Computed values

Within LDA, the (0 1 0) facet of orthorhombic SnZrS3 (tin zirconium sulfide) (#62) (slab thickness = 3.7 Å) (remark: doubtful: it includes the strain energy of another functional's geometry) is found to have a surface energy of 0.5 J/m². Within optB88-vdW, the (1 0 0) facet of orthorhombic CaTiN2 (calcium titanium nitride) (#59) (slab thickness = 7.2 Å) (remark: doubtful: it includes the strain energy of another functional's geometry) is found to have a surface energy of 1.4 J/m². The (1 0 0) facet of orthorhombic AgSn5 intermetallic (#65) (slab thickness = 10.0 Å) was studied in r2SCAN, where its surface energy equals 0.2 J/m². The (010) surface of In2Al3As5 (Cm) (4.1 Å film) was studied in r²SCAN+rVV10, where its surface energy equals 0.7 J/m². tetragonal Na2AgAsS4 (1 0 0) (#82) (slab thickness = 3.5 Å) was studied in PBEsol, where its surface energy equals 0.2 J/m². The (1 1 0) facet of cubic CuSnSb (copper tin antimonide) (#216) (slab thickness = 6.9 Å) was studied in PBEsol, where its surface energy equals 0.5 J/m². Within HSE06, the (0 0 1) facet of tetragonal YIr4Ge6 (yttrium iridium germanide) (#121) (slab thickness = 8.9 Å) (remark: doubtful: it includes the strain energy of another functional's geometry) is found to have a surface energy of 1.3 J/m². Within r2SCAN, the (001) surface of Zr4Ag (I4/mmm) (10.6 Å film) (remark: doubtful: it includes the strain energy of another functional's geometry) is found to have a surface energy of 1.4 J/m². Within r2SCAN, monoclinic InAl3P2As2 (0 1 0) (#8) (slab thickness = 10.0 Å) is found to have a surface energy of 0.9 J/m². Within r2SCAN, the (1 0 0) facet of tetragonal SrRuP (strontium ruthenium phosphide) (#129) (slab thickness = 8.0 Å) is found to have a surface energy of 1.2 J/m². monoclinic B5As3Sb2 (1 0 0) (#5) (slab thickness = 3.9 Å) was studied in HSE06 (remark: doubtful: it includes the strain energy of another functional's geometry), where its surface energy equals 1.6 J/m². Within optB88-vdW, the (1 1 0) facet of monoclinic Sr3Au4Cu2 intermetallic (#12) (slab thickness = 8.3 Å) (remark: doubtful: it includes the strain energy of another functional's geometry) is found to have a surface energy of 0.9 J/m². Within r2SCAN, the (100) surface of In2Al3N5 (C2) (14.6 Å film) is found to have a surface energy of 2.8 J/m². Within PBEsol, the (0 1 0) facet of monoclinic Ca2RuSi2 (calcium ruthenium silicide) (#12) (slab thickness = 8.5 Å) is found to have a surface energy of 1.3 J/m². The (11-20) facet of rhombohedral LaPd2Ga intermetallic (#166) (slab thickness = 6.6 Å) was studied in r²SCAN+SOC, where its surface energy equals 1.2 J/m². tetragonal ordered Ta0.5Nb2.5W (1 0 0) (#139) (slab thickness = 6.9 Å) was studied in r2SCAN, where its surface energy equals 2.6 J/m². The (1 1 0) facet of orthorhombic BaSn2Te3 (barium tin telluride) (#26) (slab thickness = 8.2 Å) was studied in LDA (remark: doubtful: it includes the strain energy of another functional's geometry), where its surface energy equals 0.5 J/m². The (0 1 0) facet of monoclinic TaNbNi2Al4 intermetallic (#8) (slab thickness = 3.8 Å) was studied in r²SCAN+rVV10, where its surface energy equals 1.9 J/m². The (100) surface of TaNbWSi6 (Fmm2) (4.6 Å film) was studied in r²SCAN+D3(BJ)-ATM+SOC (remark: doubtful: it includes the strain energy of another functional's geometry), where its surface energy equals 2.4 J/m². The (10-10) facet of rhombohedral Sc4PtNi2Au intermetallic (#166) (slab thickness = 3.9 Å) was studied in HSE03 (remark: doubtful: it includes the strain energy of another functional's geometry), where its surface energy equals 1.4 J/m². Within MACE-MPA-0 (machine-learned potential), the (110) surface of HfPtNiIn (F-43m) (11.3 Å film) is found to have a surface energy of 1.2 J/m². Within r2SCAN, the (11-20) surface of GaBN2 (P3m1) (5.7 Å film) is found to have a surface energy of 0.2 J/m². Within HSEsol, the (11-20) surface of Y3PdAg2 (P-3m1) (5.0 Å film) (remark: doubtful: it includes the strain energy of another functional's geometry) is found to have a surface energy of 1.1 J/m². The (11-20) facet of hexagonal IrCo intermetallic (#187) (slab thickness = 4.0 Å) was studied in r²SCAN+rVV10 (remark: doubtful: the cell isn't fully relaxed), where its surface energy equals 3.2 J/m². The (110) surface of Ti4Ag3 (I4/mmm) (4.1 Å film) was studied in EAM (force field), where its surface energy equals 1.3 J/m². Within optB86b-vdW, the (0 1 0) facet of orthorhombic MoCr intermetallic (#65) (slab thickness = 6.4 Å) (remark: doubtful: it includes the strain energy of another functional's geometry) is found to have a surface energy of 3.2 J/m². Within PBEsol, monoclinic RbAuSeS2 (1 0 0) (#15) (slab thickness = 9.1 Å) (remark: doubtful: the cells may differ in a second way, such as a distortion that only some of them made, so their differences needn't come from the stated change) is found to have a surface energy of 0.2 J/m². The (11-20) surface of InSnBi (P3m1) (5.1 Å film) was studied in SevenNet-l3i5 (machine-learned potential), where its surface energy equals 0.2 J/m². Within PBEsol, the (1 1 0) facet of tetragonal CrMn2Al intermetallic (#123) (slab thickness = 6.0 Å) (remark: doubtful) is found to have a surface energy of 2.7 J/m². Within MACE-MPA-0 (machine-learned potential), the (1 1 0) facet of orthorhombic Ti3GaO (titanium gallium oxide) (#63) (slab thickness = 8.9 Å) is found to have a surface energy of 1.9 J/m². Within SevenNet-l3i5 (machine-learned potential), the (0 1 0) facet of monoclinic Pb4SnS5 (lead tin sulfide) (#12) (slab thickness = 6.2 Å) is found to have a surface energy of 0.4 J/m². The (010) surface of MgNi5P2 (Immm) (12.7 Å film) was studied in r2SCAN, where its surface energy equals 1.8 J/m².